Compound & Space group & Case & Theory & Result \\
\hline
monoclinic Nb$_5$Zr & P2/m, #10 & - & r²SCAN & mean density of states in a window of roughly ±0.2 eV centred on E$_F$ 1.398 states/eV per atom \\
tetragonal CuO$_2$Sn & P4mm, #99 & with the lattice vectors of CdSnO$_2$ & r²SCAN+rVV10 & mean density of states in a window of roughly ±0.2 eV centred on E$_F$ 0.450 states/eV per atom; avg. Fermi velocity v$_F$ 3.162 10⁵ m/s \\
TiNb3Li4 & Im-3m & -1% biaxial strain in the (111) plane & PBE & mean density of states in a window of roughly ±0.2 eV centred on E$_F$ 0.522 states/eV per atom \\
trigonal N$_3$Nb$_2$Ti & P-3m1, #164 & - & MS2 & mean density of states in a window of roughly ±0.2 eV centred on E$_F$ 0.415 states/eV per atom \\
tetragonal S$_5$TaV & I4mm, #107 & pressurized to 2 GPa & optB88-vdW & mean density of states in a window of roughly ±0.2 eV centred on E$_F$ 0.585 states/eV per atom \\
trigonal Cu$_2$Ir & P-3m1, #164 & biaxially strained by -4.5% in the (0001) plane & PBE & mean density of states in a window of roughly ±0.2 eV centred on E$_F$ 0.578 states/eV per atom; strain-induced change in total energy 87.95 meV atom⁻¹; avg. in-plane stress (+ = tension) -26.39 GPa \\
orthorhombic NiPtW$_2$ & Pmmm, #47 & - & PBEsol & mean density of states in a window of roughly ±0.2 eV centred on E$_F$ 0.747 states/eV per atom; avg. Fermi velocity v$_F$ 3.624 10⁵ m/s \\
hexagonal MoReTe$_4$ & P-6m2, #187 & - & LDA & mean density of states in a window of roughly ±0.2 eV centred on E$_F$ 0.613 states/eV per atom \\
Co6ZnGeC2 & P4/mmm & -0.8% biaxial strain in the (001) plane & LDA & mean density of states in a window of roughly ±0.2 eV centred on E$_F$ 0.560 states/eV per atom; strain-induced change in total energy 2.197 meV atom⁻¹; avg. in-plane stress (+ = tension) -4.497 GPa \\
hexagonal ZrN (zirconium nitride) & P6$_3$/mmc, #194 & - & r²SCAN+rVV10 & mean density of states in a window of roughly ±0.2 eV centred on E$_F$ 0.265 states/eV per atom \\
IrAl3 & Pmm2 & - & PBEsol & mean density of states in a window of roughly ±0.2 eV centred on E$_F$ 0.240 states/eV per atom; avg. Fermi velocity v$_F$ 4.896 10⁵ m/s; arithmetic mean of the Voigt and Reuss shear moduli 48.54 GPa; VRH Young's modulus 132.0 GPa; Hill-averaged Poisson ratio 0.360; polycrystalline longitudinal elastic wave velocity v$_l$ 5.301 km/s \\
rhombohedral CNbSiTa & R3m, #160 & - & PBEsol & mean density of states in a window of roughly ±0.2 eV centred on E$_F$ 0.666 states/eV per atom; avg. Fermi velocity v$_F$ 5.092 10⁵ m/s \\